2H-AlN, As_Al center, charge +1, spin 1/2, about Cs symmetry, nucleus: Al with 4 N at 1.88 to 1.90 Å, 8.01 Å from the atom with the most spin, mean of 2 alike | r²SCAN on HSE06 geometries (remark: this charge is never the stable one; rough, as it's sensitive to the k-mesh; the isotropic part lacks core polarization) | isotropic hyperfine parameter a for ²⁷Al: 6.47 MHz | ²⁷Al dipolar hyperfine coupling b (A∥ = a_iso + 2b): 0.31 MHz
α-Al2O3 [R-3c], Zr on Al's site next to Zr on Al's site, charge -1, spin 1/2, about Ci symmetry, nucleus: Al with 6 O at 1.74 to 2.05 Å, 3.33 Å from the atom with the most spin, mean of 2 alike | DD-PBE0 on HSE06 geometries (remark: the isotropic part lacks core polarization) | isotropic hyperfine parameter a for ²⁷Al: 17.2 MHz | ²⁷Al dipolar hyperfine coupling b (A∥ = a_iso + 2b): 1.08 MHz